First-principles data

When Al6BeHgIr7Rh (P4/nmm, No. 129) is calculated with DFT (r2SCAN), the total magnetic moment per atom is 0.00 μ_B/atom.
When Eu3GaO (Imma, No. 74) is calculated with DFT (r2SCAN), the total magnetic moment per atom is 0.00 μ_B/atom.
When Lu3NbO7 (Cm) is calculated with DFT (r2SCAN), the total magnetic moment per atom is 0.00 μ_B/atom.
We ran DFT (r2SCAN) on Ba3La9NO15 (Pm, No. 6) and found that its total magnetic moment per atom is 0.00 μ_B/atom.
We ran DFT (r2SCAN) on B4CsO10Tl3Zn2 (P-1, No. 2) and found that its total magnetic moment per atom is 0.00 μ_B/atom.
When GdGe30NaSe8Te24 (Cm, No. 8) is calculated with r²SCAN+rVV10 (remark: the magnetic order is undecided), the total magnetic moment per atom is 0.11 μ_B/atom.
When ordered In0.25Ga0.75Te (P3m1, No. 156) is calculated with r²SCAN+rVV10, the total magnetic moment per atom is 0.00 μ_B/atom.
We ran hybrid DFT (HSE06) on CaMgMo2O8 (C2/m, No. 12) and found that its total magnetic moment per atom is 0.00 μ_B/atom.